Computed values

compound, symmetry, case, theory, remark, result
β-Ga2O3, No. 12, "N_O, O site, CN = 3 (Ga), d_avg = 1.87 Å, M = 1 μB (q = 0), 0 μB (q = -1), metastable at q = -1", HSE06, such energies were too low in their lab check, vertical emission energy if radiative (electron capture at charge 0) 0.13 eV; vertical photoionization energy (electron release from charge -1) 2.33 eV
zinc-blende GaP, -, "O_i, electrically neutral, 1x10^20 defects/cc", r2SCAN + T-matrix and Boltzmann transport, "this method missed its lab check; rough, as an atom is too loosely held to be harmonic", reduction of the lattice thermal conductivity at 300 K 48 %; added thermal resistivity at 300 K 8.7 m K/kW
SiBr2* → SiBr* + Br* on Si-terminated C54-TiSi2(111) (17.6 preadsorbed Si/nm²), -, surface cell area 1.36 nm², rev-vdW-DF2, "the layer has a lower arrangement that the search missed; the barrier may be far too high, as the path may not begin at the reactant's lowest pose; the surface itself rearranges; the layer rearranges into a lower form than its reference; the search may have missed a lower arrangement of the layer", Si-Br distance in the transition state (breaking bond) 2.65 Å; magnitude of the transition state's imaginary frequency (rigid slab) 38 cm-1; net Bader charge on the adsorbate in the transition state -0.43 e; zero-point correction to the forward barrier -0.02 eV
bare Rh(111), -, "surface Rh atom (bonded to 9 Rh, and to 2 C of the adsorbate; 0.2 Å above the adsorbate-free surface's top heavy atom; one of 2 alike) beside intact adsorbed pyrrole, coverage 1.01 per nm²", r2SCAN ΔSCF on r2SCAN+rVV10 geometries, "its lab check passed, but had no case like this", "core-level Rh 3d5/2 binding energy (from the Fermi level, calibrated to one measured line) 307.27 eV; core-level Rh 3d5/2 binding-energy shift (relative to the substrate's own line) 0.05 eV; initial-state part of the Rh 3d5/2 shift (relative to the substrate's own line) -0.24 eV; final-state (screening) part of the Rh 3d5/2 shift (relative to the substrate's own line) 0.29 eV"
amorphous GaZnO_x (Ga/Zn = 1/5), -, "Zn atom (bonded to 4 O; 3.72 Å from the defect) at interstitial H (charge -1; as a hydroxyl; nearest metals Zn at 2.4 Å, Zn at 2.4 Å, Zn at 2.6 Å, Zn at 2.6 Å and Zn at 2.7 Å)", r2SCAN, "not checked against measurements; a learned potential made the glass; metals trap two of the electrons, and in HSE06 such forms are almost never as stable as charge +1; includes a lasting rearrangement of the glass; without the cell's charged background, about 0.2 eV higher per unit of positive charge; with the core hole its sign may differ", initial-state Zn 1s binding-energy shift (relative to its element's mean in the defect-free film) -0.27 eV; initial-state Zn 1s binding-energy shift (relative to the same atom without the defect) 0.02 eV
Hf3Nb2Ga3, P63/mcm, r2SCAN structure, r2SCAN+SOC, -, mean Fermi velocity 3.99 ×10⁵ m/s
unmodified copper (111), -, "ordered monolayer of the thiol C8H18S (R-SH → RS* + ½ H2, R = octyl)", BEEF-vdW on rev-vdW-DF2 geometries, "not checked against measurements; without the metal adatoms that real thiolates bind; a small difference, which magnifies errors", "reaction energy per added molecule (on going from 3.64 to 4.55 per nm², negative if favourable) -1.5 eV; reaction energy per added molecule (on going from 4.55 to 5.21 per nm², negative if favourable) -0.3 eV"
hydrolysis of the Si–O bond of Si(OSiH3)2(CH3)-OSiH3 (a low-k organosilicate cluster model) in aqueous solution, -, "+3 explicit H2O, pure H2O, associative", B3LYP-D4/C-PCM, this method missed its lab check, Gibbs energy rise at 25 °C (between the two points that set ωB97M-V's barrier) 125.3 kJ/mol
O–P bond scission of PO* to O* + P* over the Si termination of Mo3Si(110), -, -, r2SCAN+rVV10//rev-vdW-DF2, not checked against measurements, reaction energy (each species adsorbed separately) -0.82 eV
bilayer of WSSe (S-W-Se from the bottom) on MoSSe (Se-Mo-S from the bottom) midway between AbA BaB and AbA CbC stacking, -, "stacking order: bottom → top, anions: uppercase, in-plane lattices: strained to match", LDA, not checked against measurements, energy relative to AbA BaB stacking 23.76 meV per unit cell; interlayer spacing between the facing atomic planes 3.048 Å; electrostatic potential step (vacuum above minus below) 19.4 mV
the (20-21)[1-210] symmetric tilt grain boundary in hcp Os, -, -, RPBE, not checked against measurements, work of separation 5.51 J/m²
α-Al2O3, No. 167, "Si_i, defect charge of +4", PBEsol, -, on-site force constant of Si (softest direction) 30.5 eV/Å²; on-site force constant of Si (intermediate direction) 30.5 eV/Å²; on-site force constant of Si (stiffest direction) 47.7 eV/Å²
β-ZrF4(100), -, "ligand transfer F* + SiCl4 → Cl* + SiFCl3, which hands Cl to a top Zr atom (originally bonded to 6 F), 1.54 nm² cell", transition-state theory on ωB97M-V//r2SCAN+rVV10, r2SCAN+rVV10 missed its lab check on barriers, "log10 of the rate of crossing the barrier in s⁻¹ (from the gas at 1 Torr, per free site, 150 °C) -4.1; log10 of the rate of crossing the barrier in s⁻¹ (from the gas at 1 Torr, per free site, 250 °C) -3.3; log10 of the rate of crossing the barrier in s⁻¹ (from the gas at 1 Torr, per free site, 350 °C) -2.7; log10 of the rate constant of crossing the barrier in s⁻¹ (from the adsorbed state, 150 °C) 1.3; log10 of the rate constant of crossing the barrier in s⁻¹ (from the adsorbed state, 250 °C) 3.3; log10 of the rate constant of crossing the barrier in s⁻¹ (from the adsorbed state, 350 °C) 4.6"
Pca2₁ HfO2 with 6.25% Ce on the cation sites, -, "(001) film, -1% biaxial strain, one Hf30Ce2O64 SQS", r2SCAN+rVV10, -, mean Born effective charge of Ce 5.48 e; mean Born effective charge of Hf 5.24 e; mean Born effective charge of O -2.63 e
Al3Zr, No. 139, "off-center F on Al's site, Al 4d site, D0_23 structure", r2SCAN + defect scattering theory, not checked against measurements, residual resistivity in the dilute limit (averaged over directions) 44.5 μΩ cm per at.%; residual resistivity in the dilute limit (along a) 32.4 μΩ cm per at.%; residual resistivity in the dilute limit (along c) 68.8 μΩ cm per at.%
Cd3In, No. 221, -, r2SCAN, the lattice has imaginary phonons at 295 K in one or more functionals, lattice constant a 4.4986 Å
gas-phase dissociative electron attachment e⁻ + Si(O)MeF → Si(O)Me⁻ + F, -, -, ωB97M-V//ωB97X-D3(BJ), not checked against measurements, thermochemical threshold energy at 0 K 4.51 eV
amorphous InZnO_x (In/Zn = 1/5), -, "O atom (bonded to 1 In and 3 Zn at 1.89 to 2.41 Å), pristine structure from quench run 2", r2SCAN, such values missed their lab check; a learned potential made the glass, quadrupole coupling C_Q of ¹⁷O 3.83 MHz; field-gradient asymmetry η 0.66
amorphous indium gallium zinc oxide with an atomic ratio of In:Ga:Zn = 2:3:1, -, "O atom (of a hydroxyl; neighbours Ga at 1.85 Å (which has 4 O), In at 2.21 Å (6 O); H at 1.000 Å; 1.0 Å from the defect) at interstitial H (charge +1; as a hydroxyl; nearest metals Ga at 2.4 Å, In at 2.6 Å, In at 2.9 Å, Zn at 3.0 Å and Ga at 3.1 Å)", LAK ΔSCF on r2SCAN geometries, "a learned potential made the glass; includes a lasting rearrangement of the glass; without the cell's charged background, about 0.2 eV higher per unit of positive charge", core-level O 1s binding-energy shift (relative to its element's mean in the defect-free film) 1.18 eV
Ir(111) surface with a 1/4 ML (2×2) oxygen overlayer in fcc hollow sites, -, "O atom (in C2F3O2; bonded to C, and to Ir of the surface; one of 2 alike) of reacted CF3COOH (split into C2F3O2 (on Ir) and H (on O)), surface coverage 0.98 nm⁻²", RPBE ΔSCF on r2SCAN+rVV10 geometries, "its lab check passed, but had no case like this; other products may be lower", "core-level O 1s binding energy (from the Fermi level, calibrated to one measured line) 531.76 eV"
HfN, No. 225, "Li diffusing by the vacancy mechanism, substitutional on the Hf site, paired with V_Hf", optB86b-vdW on r2SCAN geometries, not checked against measurements, solute-vacancy binding energy (positive if they attract) 0.00 eV
"hydroxylated monoclinic HfO2(001), with 7.6 bridging OH per nm², after replacing 5.7 OH per nm² by F", -, "reaction OH(surface) + 1/2 F2(g) → F(surface) + 1/2 O2(g) + 1/2 H2(g), 1.05 nm² cell", r2SCAN+rVV10, not checked against measurements, mean reaction energy (from zero up to this coverage) -0.71 eV
solution-phase equilibrium C2H4NO2⁻ + [Ba(H2O)9]²⁺ ⇌ [Ba(C2H4NO2)(H2O)8]⁺ + H2O (solvent: water), -, "ligand, in any protonation state: glycinate", ωB97M-V/SMD//B3LYP-D4 with no outer waters, this method missed its lab check; the method's mean absolute error on like measurements is 8.1 log units, log10 of the binding constant at 25 °C 1.8; standard Gibbs energy of reaction at 25 °C -10.4 kJ/mol
bare Mo(110), -, "F atom (bonded to Mo; one of 2 alike) of intact adsorbed MoF6, coverage 0.89 per nm²", r2SCAN ΔSCF on r2SCAN+rVV10 geometries, "not checked against measurements; at best metastable, as a reacted form is lower; a charge-transfer final state, so the main line may lie higher", "core-level F 1s binding-energy shift (relative to F bonded to Mo in gaseous MoF6, after adding the adsorbate-free surface's work function) -4.63 eV; final-state (screening) part of the F 1s shift (relative to F bonded to Mo in gaseous MoF6, after adding the adsorbate-free surface's work function) -2.36 eV"